First-principles data

When Au_5 on clean Si(100)-p(2×2) with buckled dimers (best structure from the search, no reaction with the substrate) is calculated with rev-vdW-DF2 (remark: the same calculation in r2SCAN+rVV10 missed its lab check; may include a change of the surface itself), the binding energy per atom against isolated adatoms (positive if bound) is 0.12 eV.
When Mo_2 adsorbed on NH-for-N substituted TiN(111) (the next N layer fully replaced by NH) (best structure from the search, no reaction with the substrate) is calculated with r2SCAN+rVV10 (remark: this method missed its lab check; rests on an intact structure that is metastable against reacting with the surface; an idealized termination), the binding energy per atom against isolated adatoms (positive if bound) is 0.17 eV, the energy to detach one atom as an isolated adatom is 0.35 eV, the energy per atom relative to the bulk metal is 3.24 eV and the binding energy per atom against free atoms (positive if bound) is 2.75 eV.
We ran rev-vdW-DF2 on a 3-atom Sn cluster on monolayer MoS2 (lowest form found, unreacted with the surface) (remark: the same calculation in r2SCAN+rVV10 missed its lab check) and found that its binding energy per atom against isolated adatoms (positive if bound) is 1.13 eV and its energy to detach one atom as an isolated adatom is 1.73 eV.
We ran DFT (PBEsol) on In_6 cluster on hydroxylated α-Al2O3(0001) with 15.3 bridging OH groups per nm² (best structure from the search, no reaction with the substrate) (remark: the same calculation in r2SCAN+rVV10 missed its lab check) and found that its binding energy per atom against isolated adatoms (positive if bound) is 1.03 eV, its energy to detach one atom as an isolated adatom is 1.69 eV, its binding energy per atom against free atoms (positive if bound) is 1.90 eV, its energy to split into adsorbed clusters of 4 and 2 atoms is 2.12 eV and its energy to split into adsorbed clusters of 3 and 3 atoms is 2.64 eV.